α-alumina (R-3c, no. 167), complex formed by Ca substituting for Al and a Cu interstitial, charge -1, spin 1/2, about C3 symmetry, nucleus: Ca with 9 O at 2.04 to 2.80 Å, part of the defect, 2.7 Å from the atom with the most spin by DD-PBE0 on HSE06 geometries (remark: this charge is never the stable one; the isotropic part lacks core polarization) -> isotropic hyperfine coupling constant a_iso of ⁴³Ca -0.74 MHz, anisotropic ⁴³Ca hyperfine constant b (A∥ = a + 2b) -0.09 MHz
cubic Y2O3 (Ia-3), Ca on Y's site next to Zr on Y's site, charge +1, spin 1/2, on the Y site with 6 O at a mean 2.28 Å and the Y site with 6 O at a mean 2.28 Å, about C1 symmetry, nucleus: Ca with 6 O at 2.34 to 2.50 Å, part of the defect, 2.5 Å from the atom with the most spin by HSE06 hybrid DFT (remark: the isotropic part lacks core polarization) -> isotropic hyperfine coupling constant a_iso of ⁴³Ca 0.71 MHz, anisotropic ⁴³Ca hyperfine constant b (A∥ = a + 2b) -0.53 MHz
gallium nitride, complex formed by Ca substituting for Ga and Sn substituting for Ga, charge +1, spin 1/2, about C1 symmetry, nucleus: Ca with 5 N at 2.19 to 2.96 Å, part of the defect, 2.24 Å from the atom with the most spin by DD-PBE0 on HSE06 geometries (remark: the isotropic part lacks core polarization) -> isotropic hyperfine coupling constant a_iso of ⁴³Ca -8.89 MHz, anisotropic ⁴³Ca hyperfine constant b (A∥ = a + 2b) -7.24 MHz
β-gallium oxide, complex formed by Ca substituting for Ga and Zr substituting for Ga, charge +1, spin 1/2, on the Ga site with 6 O at a mean 2.00 Å and the Ga site with 6 O at a mean 2.00 Å, about C1 symmetry, nucleus: Ca with 6 O at 2.15 to 2.31 Å, part of the defect, 2.29 Å from the atom with the most spin by r2SCAN on HSE06 geometries (remark: the isotropic part lacks core polarization) -> isotropic hyperfine coupling constant a_iso of ⁴³Ca 2.78 MHz, anisotropic ⁴³Ca hyperfine constant b (A∥ = a + 2b) -0.28 MHz